Within r2SCAN, 6H-Ba₄Ta₂O₉ (P6₃/m) is found to have a calculated minimum direct band gap of 4.59 eV and a calculated band gap including spin-orbit coupling of 4.58 eV. The (011) face of BaCu₂Ge₂O₇ (Pnma) (terminated by a half-occupied layer of O over a half-occupied layer of O and Ge) was studied in r2SCAN, where its calculated surface bandgap Eg equals 1.06 eV. Within r²SCAN+rVV10, the (110) face of EuUI₆ (C2/c) (terminated by I over Eu) is found to have a directionally averaged tensile surface stress of 0.0 N/m. Zinc on the indium site (ZnIn) in Zn₃In₂Se₆ (R3) (Wyckoff 3a (0, 0, 0.5), at the chemical potential limit that most favors the defect) was studied in r²SCAN+rVV10 with HSE06 band edges, where its defect formation energy at the valence band maximum (q = 0) equals 1.16 eV and its defect formation energy at the valence band maximum (q = -1) equals 1.22 eV. A tungsten–carbon defect pair (WIn–CO) in bixbyite indium oxide was studied in PBE0 (remark: C_O–W_In(+7) has rearranged away from the named sites; the host may rearrange around C_O–W_In(+7); C_O–W_In(+7) may not be converged; the host may rearrange around C_O(+4); a level of C_O–W_In may be missing), where its binding energy of the complex (C(O)⁴⁺ + W(In)³⁺ -> (C(O)-W(In))⁷⁺, positive if bound) equals -3.87 eV. Within r2SCAN, an yttrium–phosphorus defect pair (YHf–PSi) in zircon-type hafnium silicate (remark: some electrons of P_Si–Y_Hf(-4) may be the host's own; P_Si–Y_Hf(-4) may not be converged; some electrons of P_Si(-3) may be the host's own) is found to have a binding energy of the complex (P(Si)³⁻ + Y(Hf)⁻ -> (P(Si)-Y(Hf))⁴⁻, positive if bound) of -0.60 eV. Within r2SCAN, the (110) surface of Ni4Pt (I4/m) (ending in Ni over Ni and Pt) is found to have an outward displacement of the outermost Ni atoms relative to the slab centre of -0.13 Å. Within r²SCAN+U, a neutral oxygen monovacancy (VO) in gamma-sodium ferrite (O-rich chemical potentials) is found to have an energy of formation of 4.11 eV. The (20-1) surface of CrBr2 (C2/m) (ending in Br over Cr) was studied in r²SCAN+U+rVV10, where its on-site magnetic moment μ of the outermost Cr atoms equals 3.54 Bohr magnetons. A titanium–lanthanum defect pair (TiHf–LaHf) in HZO (Pc) (ordered alloy) was studied in PBE0 (remark: the host may rearrange around La_Hf–Ti_Hf(+2); the host may rearrange around La_Hf(+1)), where its binding energy of the complex (La(Hf)⁺ + Ti(Hf)⁺ -> (La(Hf)-Ti(Hf))²⁺, positive if bound) equals 0.32 eV. O vacancy in Cd4OS3 (Pmn21) was studied in r²SCAN with HSE06 band edges (remark: further charges may be stable), where its E(2+/0) - E_VBM equals 0.88 eV and its E_CBM - E(2+/0) equals 0.89 eV. Lead vacancy hopping in tetragonal lead(II) oxide (ion charge: 2, path: the easiest) was studied in r²SCAN+rVV10 on a learned potential's paths, where its migration barrier equals 1.09 eV. Within r²SCAN with HSE06 band edges, a zirconium dopant on a terbium site (ZrTb) in TbHo₃S₆ (P2₁/m) (remark: further charges may be stable; 4f levels left out) is found to have an E(+/0) - E_VBM of 1.49 eV and an E_CBM - E(+/0) of 0.40 eV. Within HSE06, the (100) face of Ba₄In₂Te₂S₅ (P4/mbm) (terminated by Ba (out of BaS₂) over Te, 2 S (out of BaS₂) and Ba₂In₂S, from the bulk band edges) is found to have an IP of 4.06 eV. The (010) face of Ag₂HgGeO₄ (Fmm2) (terminated by a half-occupied layer of Ag over O) was studied in r2SCAN, where its directionally averaged tensile surface stress equals 0.8 N/m. Al on B's site next to Al on B's site in h-BN (P63/mmc) was studied in HSE06 (remark: Al_B–Al_B(-1) has rearranged away from the named sites), where its binding energy of the complex (Al(B)⁻ + Al(B)⁰ -> (Al(B)-Al(B))⁻, positive if bound) equals 1.21 eV. Within HSE06, a fluorine–aluminum defect pair (FO–AlSi) in sinoite (disilicon dinitride oxide) is found to have a total magnetic moment in charge state 0 of 0 Bohr magnetons and a total magnetic moment in charge state -2 of 0 Bohr magnetons. Within r²SCAN+U, the (120) face of lithium iron silicate (Pmn2₁) (terminated by Li over FeO, a half-occupied layer of O and LiO) is found to have a surface energy of 0.70 J/m^2. Within r2SCAN, the (101̄4) face of LaNiO₃ (R3̄c) (terminated by O over LaNiO) is found to have an outward displacement of the outermost O atoms relative to the slab centre of -0.22 Å. Within r²SCAN+rVV10, the (010) face of Ca₂Zn₂Bi₃ (C2/m) (terminated by Ca₂Zn₂Bi₃ over Ca₂Zn₂Bi₃) is found to have a surface energy of 0.70 J/m^2. An iron dopant on an indium site (FeIn) in zincblende indium phosphide (F4̄3m) was studied in r²SCAN+rVV10 with HSE06 band edges, where its 0–0 transition energy for hole capture starting from charge state -1 equals 0.92 eV, its relaxation energy for hole capture in charge state -1 equals 0.11 eV, its vertical emission energy for radiative hole capture by the -1 state equals 0.81 eV and its 300 K emission peak width (FWHM) for capture of a VBM hole by the -1 charge state equals 0.18 eV. Within r²SCAN+rVV10 with HSE06 band edges, a bromine dopant on a sulfur site (BrS) in triclinic niobium trisulfide (Wyckoff site 2i, x = 0.04, y = 0.13, z = 0.84) is found to have an E(+/-) - E_VBM of 0.59 eV and an E_CBM - E(+/-) of 0.50 eV. Within r²SCAN+rVV10, BiS2 (P21) is found to have an energy above the convex hull of 22 meV per atom, an atomization energy per atom of 3.26 eV atom⁻¹, a mass density of 6.31 g cm⁻³ and a formation enthalpy with spin-orbit coupling of -0.256 eV atom⁻¹. A tellurium monovacancy (VTe) in Te₄O₉ (R3̄) (18f site at (0.02, 0.28, 0.58)) was studied in HSE06 (remark: further charges may be stable), where its E(0/2-) - E_VBM equals 2.04 eV, its E_CBM - E(0/2-) equals 1.53 eV, its E(2-/4-) - E_VBM equals 2.21 eV and its E_CBM - E(2-/4-) equals 1.37 eV.